Relaxed structures from a DFT study of CH2CH2I adsorbed on Mo(110) precovered with 10.7 O per nm²

They can include metastable forms and reference structures, such as a clean host or a free molecule. Learned potentials proposed many of the starting structures, and made any amorphous part.

A slab (C2H4IMo64O12), relaxed in rev-vdW-DF2 with the first 32 atoms held:
83
Lattice="10.9074 0 0 -3.6358 10.2836 0 0 0 25" pbc="T T F"
Mo 0 0 6
Mo 2.727 0 6
Mo 5.454 0 6
Mo 8.181 0 6
Mo -0.909 2.571 6
Mo 1.818 2.571 6
Mo 4.545 2.571 6
Mo 7.272 2.571 6
Mo -1.818 5.142 6
Mo 0.909 5.142 6
Mo 3.636 5.142 6
Mo 6.363 5.142 6
Mo -2.727 7.713 6
Mo 0 7.713 6
Mo 2.727 7.713 6
Mo 5.454 7.713 6
Mo 0.909 1.285 8.226
Mo 3.636 1.285 8.226
Mo 6.363 1.285 8.226
Mo 9.089 1.285 8.226
Mo 0 3.856 8.226
Mo 2.727 3.856 8.226
Mo 5.454 3.856 8.226
Mo 8.181 3.856 8.226
Mo -0.909 6.427 8.226
Mo 1.818 6.427 8.226
Mo 4.545 6.427 8.226
Mo 7.272 6.427 8.226
Mo -1.818 8.998 8.226
Mo 0.909 8.998 8.226
Mo 3.636 8.998 8.226
Mo 6.363 8.998 8.226
Mo 0.876 5.158 10.439
Mo 8.18 7.705 10.447
Mo 2.73 7.762 10.432
Mo 2.671 0.024 10.498
Mo 5.408 0.042 10.463
Mo 8.172 0.011 10.465
Mo 1.751 2.603 10.471
Mo 4.487 2.616 10.497
Mo 7.25 2.585 10.48
Mo 9.985 2.57 10.459
Mo -1.798 5.124 10.475
Mo 3.604 5.186 10.47
Mo 6.366 5.151 10.492
Mo -0.024 7.717 10.463
Mo 5.459 7.716 10.464
Mo 7.258 10.259 10.455
Mo 8.971 1.197 12.648
Mo 0.85 9.205 12.622
Mo 0.673 1.183 12.707
Mo 6.206 1.356 12.721
Mo 3.419 1.548 12.738
Mo 8.152 3.769 12.732
Mo 5.308 3.925 12.737
Mo 2.592 4.167 12.69
Mo 7.256 6.34 12.664
Mo -0.878 6.457 12.656
Mo 4.486 6.518 12.721
Mo 1.814 6.761 12.66
Mo -1.816 8.905 12.73
Mo 6.338 8.917 12.73
Mo 3.573 9.102 12.706
Mo -0.077 3.694 12.758
O 0.894 5.301 13.667
O 1.812 2.552 13.757
O -0.494 10.067 13.814
O 7.67 2.114 13.877
O 4.886 2.296 13.923
O 6.817 4.735 13.874
O 4.013 4.89 13.932
O 5.995 7.275 13.914
O 3.167 7.475 13.925
O -3.164 9.887 13.912
O 5.033 9.911 13.906
O 2.217 9.999 13.889
C -1.295 7.115 14.809
H -1.844 8.065 15.017
H -0.259 7.312 15.134
I -1.309 3.968 15.435
H 7.88 6.006 15.615
C -1.942 6.118 15.729
H -1.666 6.229 16.786

A slab (C2H4IMo64O12), relaxed in rev-vdW-DF2 with the first 32 atoms held:
83
Lattice="10.9074 0 0 -3.6358 10.2836 0 0 0 25" pbc="T T F"
Mo 0 0 6
Mo 2.727 0 6
Mo 5.454 0 6
Mo 8.181 0 6
Mo -0.909 2.571 6
Mo 1.818 2.571 6
Mo 4.545 2.571 6
Mo 7.272 2.571 6
Mo -1.818 5.142 6
Mo 0.909 5.142 6
Mo 3.636 5.142 6
Mo 6.363 5.142 6
Mo -2.727 7.713 6
Mo 0 7.713 6
Mo 2.727 7.713 6
Mo 5.454 7.713 6
Mo 0.909 1.285 8.226
Mo 3.636 1.285 8.226
Mo 6.363 1.285 8.226
Mo 9.089 1.285 8.226
Mo 0 3.856 8.226
Mo 2.727 3.856 8.226
Mo 5.454 3.856 8.226
Mo 8.181 3.856 8.226
Mo -0.909 6.427 8.226
Mo 1.818 6.427 8.226
Mo 4.545 6.427 8.226
Mo 7.272 6.427 8.226
Mo -1.818 8.998 8.226
Mo 0.909 8.998 8.226
Mo 3.636 8.998 8.226
Mo 6.363 8.998 8.226
Mo -1.811 5.126 10.449
Mo -2.686 7.681 10.438
Mo 2.741 0.016 10.452
Mo 7.283 2.546 10.453
Mo -0.88 2.568 10.482
Mo 1.83 2.569 10.463
Mo 4.545 2.572 10.471
Mo 0.908 5.14 10.47
Mo 3.635 5.134 10.482
Mo 6.389 5.106 10.467
Mo 0.005 7.694 10.455
Mo 2.742 7.694 10.486
Mo 5.499 7.675 10.496
Mo -3.585 10.246 10.471
Mo 1.84 10.267 10.463
Mo 4.59 10.255 10.482
Mo 9.17 1.095 12.632
Mo -0.011 3.835 12.636
Mo 1.048 9.062 12.632
Mo 6.455 1.227 12.718
Mo 0.941 1.295 12.734
Mo 3.732 1.301 12.701
Mo 5.506 3.745 12.713
Mo 8.245 3.695 12.719
Mo 2.743 3.899 12.746
Mo 7.348 6.193 12.691
Mo 4.652 6.349 12.725
Mo -0.832 6.485 12.679
Mo 1.826 6.482 12.726
Mo 6.565 8.805 12.741
Mo 3.808 8.935 12.735
Mo -1.589 9.068 12.681
O -2.615 7.649 13.747
O 10.494 0.235 13.863
O 2.308 0.336 13.896
O 5.022 0.333 13.894
O 7.787 0.305 13.905
O 6.816 2.833 13.919
O 1.318 2.947 13.858
O 4.061 2.945 13.919
O 5.975 5.402 13.915
O 3.155 5.548 13.9
O 5.122 7.989 13.917
O 2.308 8.117 13.867
C 0.015 6.482 14.823
H 0.012 7.568 15.043
H 1.034 6.137 15.076
I 9.533 3.741 15.245
C -0.957 5.88 15.789
H -1.954 6.334 15.776
H -0.589 5.757 16.818

A slab (C2H4IMo64O12), relaxed in rev-vdW-DF2 with the first 32 atoms held:
83
Lattice="10.9074 0 0 -3.6358 10.2836 0 0 0 25" pbc="T T F"
Mo 0 0 6
Mo 2.727 0 6
Mo 5.454 0 6
Mo 8.181 0 6
Mo -0.909 2.571 6
Mo 1.818 2.571 6
Mo 4.545 2.571 6
Mo 7.272 2.571 6
Mo -1.818 5.142 6
Mo 0.909 5.142 6
Mo 3.636 5.142 6
Mo 6.363 5.142 6
Mo -2.727 7.713 6
Mo 0 7.713 6
Mo 2.727 7.713 6
Mo 5.454 7.713 6
Mo 0.909 1.285 8.226
Mo 3.636 1.285 8.226
Mo 6.363 1.285 8.226
Mo 9.089 1.285 8.226
Mo 0 3.856 8.226
Mo 2.727 3.856 8.226
Mo 5.454 3.856 8.226
Mo 8.181 3.856 8.226
Mo -0.909 6.427 8.226
Mo 1.818 6.427 8.226
Mo 4.545 6.427 8.226
Mo 7.272 6.427 8.226
Mo -1.818 8.998 8.226
Mo 0.909 8.998 8.226
Mo 3.636 8.998 8.226
Mo 6.363 8.998 8.226
Mo 3.658 5.128 10.448
Mo 0.005 7.709 10.438
Mo 1.864 2.537 10.478
Mo -0.874 2.552 10.479
Mo 4.561 2.577 10.453
Mo 7.287 2.552 10.47
Mo -1.809 5.13 10.465
Mo 0.926 5.139 10.467
Mo 6.367 5.139 10.475
Mo -2.691 7.675 10.475
Mo 2.735 7.703 10.458
Mo 5.464 7.701 10.484
Mo -3.593 10.251 10.502
Mo -0.868 10.258 10.455
Mo 1.83 10.26 10.457
Mo 4.566 10.268 10.479
Mo 6.489 1.329 12.643
Mo 0.054 3.695 12.622
Mo 1.835 6.399 12.551
Mo 1.078 1.138 12.75
Mo 9.239 1.219 12.732
Mo 3.831 1.266 12.686
Mo 2.757 3.838 12.717
Mo 5.521 3.849 12.709
Mo 8.257 3.795 12.716
Mo 7.34 6.323 12.725
Mo 4.581 6.46 12.727
Mo -1.672 8.83 12.69
Mo 6.484 8.915 12.729
Mo 1.041 8.966 12.682
Mo 3.655 9.05 12.731
Mo -0.812 6.32 12.776
O 2.584 0.114 13.839
O 3.076 5.543 13.843
O 10.554 0.276 13.914
O 7.758 0.411 13.889
O 1.376 2.843 13.863
O 4.103 2.871 13.879
O 6.824 2.894 13.896
O 9.593 2.877 13.894
O 8.652 5.393 13.931
O 5.883 5.503 13.909
O 7.833 7.978 13.895
O 4.974 8.107 13.903
C 1.914 8.777 14.767
H 1.073 9.479 14.994
H 2.813 9.355 15.063
I 0.143 6.284 15.461
H 2.738 6.935 15.638
C 1.886 7.618 15.729
H 1.751 7.926 16.776

A slab (C2H4IMo64O12), relaxed in rev-vdW-DF2 with the first 32 atoms held:
83
Lattice="10.9074 0 0 -3.6358 10.2836 0 0 0 25" pbc="T T F"
Mo 0 0 6
Mo 2.727 0 6
Mo 5.454 0 6
Mo 8.181 0 6
Mo -0.909 2.571 6
Mo 1.818 2.571 6
Mo 4.545 2.571 6
Mo 7.272 2.571 6
Mo -1.818 5.142 6
Mo 0.909 5.142 6
Mo 3.636 5.142 6
Mo 6.363 5.142 6
Mo -2.727 7.713 6
Mo 0 7.713 6
Mo 2.727 7.713 6
Mo 5.454 7.713 6
Mo 0.909 1.285 8.226
Mo 3.636 1.285 8.226
Mo 6.363 1.285 8.226
Mo 9.089 1.285 8.226
Mo 0 3.856 8.226
Mo 2.727 3.856 8.226
Mo 5.454 3.856 8.226
Mo 8.181 3.856 8.226
Mo -0.909 6.427 8.226
Mo 1.818 6.427 8.226
Mo 4.545 6.427 8.226
Mo 7.272 6.427 8.226
Mo -1.818 8.998 8.226
Mo 0.909 8.998 8.226
Mo 3.636 8.998 8.226
Mo 6.363 8.998 8.226
Mo 3.663 5.138 10.429
Mo 6.374 5.136 10.445
Mo -0.892 2.565 10.463
Mo 1.849 2.553 10.477
Mo 4.572 2.562 10.462
Mo 7.288 2.551 10.472
Mo -1.807 5.12 10.462
Mo 0.919 5.133 10.458
Mo -2.712 7.7 10.476
Mo 0.052 7.677 10.508
Mo 2.757 7.683 10.497
Mo 5.457 7.717 10.451
Mo 1.857 10.243 10.47
Mo -3.608 10.281 10.469
Mo -0.855 10.252 10.488
Mo 4.572 10.27 10.461
Mo 6.467 1.27 12.63
Mo 2.758 3.724 12.618
Mo 7.353 6.427 12.647
Mo 3.8 1.109 12.725
Mo 1.018 1.188 12.728
Mo 9.216 1.289 12.704
Mo 0.036 3.747 12.707
Mo 5.444 3.838 12.655
Mo 8.176 3.868 12.736
Mo 1.899 6.193 12.709
Mo -0.845 6.323 12.706
Mo 4.628 6.42 12.688
Mo -1.702 8.916 12.714
Mo 6.455 9.002 12.699
Mo 1.046 8.903 12.773
Mo 3.638 9.009 12.778
O 4.083 2.809 13.829
O 2.371 0.257 13.911
O 10.499 0.339 13.914
O 7.767 0.427 13.871
O 1.396 2.848 13.875
O 6.736 2.921 13.852
O 9.516 2.922 13.913
O 0.437 5.41 13.901
O 8.578 5.505 13.903
O -0.379 7.956 13.891
O 7.751 8.029 13.869
O 5.062 8.063 13.862
C 2.359 8.803 14.85
H 1.267 8.755 15.033
H 2.684 9.826 15.097
I 3.34 5.764 15.17
C 3.034 7.938 15.853
H 4.072 8.219 16.061
H 2.46 7.729 16.763

A slab (C2H4IMo64O12), relaxed in rev-vdW-DF2 with the first 32 atoms held:
83
Lattice="10.9074 0 0 -3.6358 10.2836 0 0 0 25" pbc="T T F"
Mo 0 0 6
Mo 2.727 0 6
Mo 5.454 0 6
Mo 8.181 0 6
Mo -0.909 2.571 6
Mo 1.818 2.571 6
Mo 4.545 2.571 6
Mo 7.272 2.571 6
Mo -1.818 5.142 6
Mo 0.909 5.142 6
Mo 3.636 5.142 6
Mo 6.363 5.142 6
Mo -2.727 7.713 6
Mo 0 7.713 6
Mo 2.727 7.713 6
Mo 5.454 7.713 6
Mo 0.909 1.285 8.226
Mo 3.636 1.285 8.226
Mo 6.363 1.285 8.226
Mo 9.089 1.285 8.226
Mo 0 3.856 8.226
Mo 2.727 3.856 8.226
Mo 5.454 3.856 8.226
Mo 8.181 3.856 8.226
Mo -0.909 6.427 8.226
Mo 1.818 6.427 8.226
Mo 4.545 6.427 8.226
Mo 7.272 6.427 8.226
Mo -1.818 8.998 8.226
Mo 0.909 8.998 8.226
Mo 3.636 8.998 8.226
Mo 6.363 8.998 8.226
Mo 1.897 2.577 10.434
Mo 4.616 2.576 10.448
Mo -1.813 5.141 10.443
Mo 0.934 5.144 10.449
Mo 6.374 5.133 10.443
Mo -0.831 2.58 10.456
Mo 7.34 2.572 10.461
Mo 3.66 5.144 10.455
Mo -0.038 7.715 10.457
Mo 2.66 7.715 10.482
Mo 5.405 7.714 10.51
Mo 8.154 7.719 10.532
Mo -3.59 10.242 10.507
Mo -0.854 10.259 10.485
Mo 1.878 10.266 10.451
Mo 4.576 10.268 10.462
Mo 1.294 1.296 12.638
Mo 4.036 1.283 12.636
Mo 1.785 6.326 12.596
Mo 4.443 6.34 12.608
Mo 6.756 1.295 12.658
Mo 9.457 1.313 12.658
Mo 0.104 3.78 12.666
Mo 2.8 3.81 12.716
Mo 5.563 3.803 12.721
Mo 8.301 3.81 12.718
Mo -0.901 6.264 12.659
Mo 7.193 6.317 12.68
Mo 0.505 8.919 12.78
Mo 3.237 8.918 12.796
Mo 5.921 8.973 12.822
Mo -2.286 8.977 12.983
O 5.392 0.008 13.658
O -0.024 0.118 13.735
O 2.663 0.111 13.716
O 4.561 10.282 13.729
O 1.418 2.882 13.907
O 4.163 2.865 13.894
O 6.912 2.871 13.916
O 9.668 2.911 13.913
O 5.761 5.484 13.872
O 8.584 5.459 13.878
O -0.8 7.871 13.868
O 7.207 7.914 13.938
C 2.874 5.58 14.507
H 2.74 4.515 14.816
H 3.929 5.757 14.793
H 0.996 6.645 15.144
C 2.017 6.393 15.475
I 2.997 8.315 15.747
H 1.956 5.946 16.478

A slab (Mo64O12), relaxed in rev-vdW-DF2 with the first 32 atoms held:
76
Lattice="10.9074 0 0 -3.6358 10.2836 0 0 0 25" pbc="T T F"
Mo 0 0 6
Mo 2.727 0 6
Mo 5.454 0 6
Mo 8.181 0 6
Mo -0.909 2.571 6
Mo 1.818 2.571 6
Mo 4.545 2.571 6
Mo 7.272 2.571 6
Mo -1.818 5.142 6
Mo 0.909 5.142 6
Mo 3.636 5.142 6
Mo 6.363 5.142 6
Mo -2.727 7.713 6
Mo 0 7.713 6
Mo 2.727 7.713 6
Mo 5.454 7.713 6
Mo 0.909 1.285 8.226
Mo 3.636 1.285 8.226
Mo 6.363 1.285 8.226
Mo 9.089 1.285 8.226
Mo 0 3.856 8.226
Mo 2.727 3.856 8.226
Mo 5.454 3.856 8.226
Mo 8.181 3.856 8.226
Mo -0.909 6.427 8.226
Mo 1.818 6.427 8.226
Mo 4.545 6.427 8.226
Mo 7.272 6.427 8.226
Mo -1.818 8.998 8.226
Mo 0.909 8.998 8.226
Mo 3.636 8.998 8.226
Mo 6.363 8.998 8.226
Mo 0.937 5.133 10.449
Mo 0.002 7.721 10.447
Mo 2.755 7.679 10.428
Mo 1.818 10.277 10.448
Mo 1.865 2.546 10.474
Mo -0.876 2.55 10.495
Mo 4.543 2.575 10.47
Mo 7.287 2.567 10.481
Mo -1.799 5.136 10.464
Mo 3.662 5.127 10.458
Mo 6.365 5.142 10.477
Mo -2.709 7.707 10.483
Mo 5.467 7.693 10.479
Mo -3.599 10.246 10.488
Mo -0.881 10.272 10.47
Mo 4.557 10.263 10.481
Mo 6.44 1.325 12.64
Mo 0.052 3.735 12.648
Mo -0.855 6.269 12.628
Mo 1.8 6.425 12.573
Mo 1.008 8.932 12.555
Mo 1.021 1.139 12.706
Mo 9.221 1.221 12.734
Mo 8.239 3.794 12.74
Mo 2.742 3.852 12.723
Mo 5.52 3.882 12.72
Mo 7.316 6.328 12.721
Mo 6.458 8.925 12.719
Mo 3.669 9.061 12.671
Mo 3.824 1.287 12.793
Mo 4.534 6.474 12.751
Mo -1.725 8.852 12.803
O 1.371 2.799 13.844
O -0.316 9.89 13.817
O 10.544 0.278 13.91
O 7.716 0.392 13.859
O 4.096 2.894 13.902
O 6.812 2.896 13.897
O 9.595 2.879 13.896
O 8.716 5.441 13.889
O 5.866 5.521 13.922
O 3.034 5.552 13.854
O 7.811 7.978 13.908
O 4.947 8.126 13.886
